compound & symmetry & case & method & remark & energy of the first plasmon for the polarisation of highest conductivity or averaged over polarisations [eV] \\
\hline
Y2NiTe6 & Amm2 & wavelength: 633, thickness: 10 & PBEsol, for the best-conducting or the mean polarisation & - & 16.32 \\
ThSbTe & Immm, No. 71 & wavelength: 633, thickness: 10 & PBE, for the best-conducting or the mean polarisation & - & 1.48 \\
CaCd$_{2}$ & Imma, No. 74 & - & r2SCAN, for the best-conducting or the mean polarisation & - & 8.43 \\
NaHgSn & P6$_{3}$/mmc, No. 194 & - & r2SCAN+rVV10, for the best-conducting or the mean polarisation & - & 4.65 \\
AcBiBr & Cmcm, No. 63 & - & r2SCAN+rVV10, for the best-conducting or the mean polarisation & - & 11.25 \\
Na$_{2}$Li$_{3}$Hg$_{2}$Bi$_{5}$ & P3m1, No. 156 & - & r2SCAN+rVV10, for the best-conducting or the mean polarisation & - & 11.50 \\
Sc$_{2}$HfSe$_{4}$ & Cmmm, No. 65 & wavelength: 633, thickness: 200 & PBEsol, for the best-conducting or the mean polarisation & - & 18.92 \\
CaMg$_{2}$Hg & Cmcm, No. 63 & - & r2SCAN, for the best-conducting or the mean polarisation & - & 9.40 \\
Zn8BN & P3m1 & wavelength: 532, thickness: 10 & PBEsol, for the best-conducting or the mean polarisation & - & 1.37 \\
PtPbBi & F$\bar{4}$3m, No. 216 & - & r2SCAN+rVV10, for the best-conducting or the mean polarisation & - & 12.14 \\
1T-PtTe$_{2}$ & - & - & r2SCAN, for the best-conducting or the mean polarisation & - & 19.24 \\
MgZnGa & P63mc & - & r2SCAN, for the best-conducting or the mean polarisation & above a zero of ε1 at 3.03 eV that is too damped to count & 13.06 \\
Na$_{7}$Pd$_{2}$As & C2/m, No. 12 & - & r2SCAN, for the best-conducting or the mean polarisation & - & 8.04 \\
Ca$_{3}$Pd$_{2}$PtP$_{3}$ & P$\bar{6}$2m, No. 189 & - & r2SCAN, for the best-conducting or the mean polarisation & - & 3.69 \\
ScNi$_{2}$Si$_{2}$ & I4/mmm, No. 139 & - & r2SCAN, for the best-conducting or the mean polarisation & above a zero of ε1 at 2.16 eV that is too damped to count & 18.27 \\
CaMg$_{7}$B$_{2}$ & P3m1, No. 156 & wavelength: 564, thickness: 10 & PBEsol, for the best-conducting or the mean polarisation & - & 7.09 \\